With DFT-LDA, we obtain for layered hexagonal (held flat) AlN with Er on 33.3% of the cation sites (stress-free, one quasi-random Al32Er16N48 cell) (remark: not checked against measurements) an energy relative to the wurtzite phase of 162.1 meV per formula unit. With PBE0-D3(BJ)/SMD//B3LYP-D4, we obtain for the HF-induced splitting of the Si–N bond in a water-solvated silicon nitride cluster (Si(OH)3-NH2) (3 further explicit waters, etchant at 1 mol/L, associative path) (remark: this method missed its lab check; ωB97M-V's Si-N barriers are far below those from measured etch rates) a Gibbs energy barrier at 25 °C (largest rise from the reactants or any minimum reached first) of 21.2 kJ/mol and a log10 of the Eyring rate per bond in s⁻¹ (25 °C, 1 mol/L of etchant) of 9.1. With r²SCAN, we obtain for a Ga atom (bonded to 4 O; 2.41 Å from the defect) at interstitial H (charge -1; as a hydroxyl; nearest metals Ga at 2.4 Å, Ga at 2.5 Å, Zn at 2.6 Å, Zn at 2.7 Å and In at 2.8 Å) in amorphous multicomponent oxide with In, Ga and Zn cations in a mole ratio of 1:3:2 (remark: not checked against measurements; a learned potential made the glass; metals trap two of the electrons, and in HSE06 such forms are almost never as stable as charge +1; without the cell's charged background, about 0.2 eV higher per unit of positive charge; with the core hole its sign may differ) an initial-state Ga 1s binding-energy shift (relative to its element's mean in the defect-free film) of 0.06 eV and an initial-state Ga 1s binding-energy shift (relative to the same atom without the defect) of 0.32 eV. With ωB97M-V/SMD//B3LYP-D4, we obtain for the aqueous reaction HOOCCOOH + Sn(OH)3(OGa(OH)2(H2O)) → Sn(OH)3(OC(O)(C(O)(OH))) + Ga(OH)3(H2O) (undissociated molecules at 1 mol/L in pure water, no explicit solvent) (remark: checked against only a few measurements) a Gibbs energy of reaction at 25 °C of -4.6 kJ/mol and an electronic energy of reaction of 9.8 kJ/mol.